AlMn2O6Os (R3) was studied in r2SCAN+U, where its computed energy band gap equals 0.94 eV.
Within r2SCANh, Co2CuO4 (I41/amd) is found to have an atomic volume of 9.1 Å³ per atom.
Ba2HfO6Ta (Fm-3m) was studied in r2SCAN meta-GGA, where its E_f equals -3.40 eV atom⁻¹.
Within HSE06 hybrid DFT, ILuO4Y2 (Cmc21) is found to have a magnetic moment of 0.00 μ_B/atom.
Cs2GeO4Zn (I-4) was studied in r2SCAN+U, where its atomic volume equals 18.0 Å³ per atom.
Within r2SCAN meta-GGA, ReV (Pm-3m) is found to have a magnetic moment of 0.00 μ_B/atom.
Br3CsTl (Fm-3m) was studied in r2SCAN meta-GGA, where its atomic volume equals 40.0 Å³ per atom.
Within r2SCAN+rVV10, BaSrHf2Te6 (Pmc21) is found to have an atomic volume of 32.5 Å³ per atom.
GeLaRu2V2 (Cmcm) was studied in r2SCAN+rVV10, where its magnetic moment equals 0.00 μ_B/atom.
AgCoS2 (R-3m) (gap: HSE06, wavelength: 2000, thickness: 500) was studied in r2SCAN+rVV10 with independent particles and HSE06's gap, at 2000 nm (remark: on HSE06's gap), where its refractive index n (λ = 2000 nm) equals 3.19 and its optical anisotropy Δn (2000 nm) equals 0.034.
CuLaO6Tc2 (R32) (transition: Néel) was studied in PBE force theorem, mean field, where its Néel temperature in the mean-field approximation (force theorem) equals 913 K.
Within HSE06+D3, BFO (Pmn21) is found to have a computed minimum direct energy gap of 11.18 eV and a ρ of 2.80 g/cm3.